Calculated properties

| formula | space group | system | theory | calculated VBM–CBM gap [eV] |
|---|---|---|---|---|
| Ba4Ge3Si | Cm | -0.8% uniaxial strain along [010] | HSE06 hybrid DFT | 0.00 |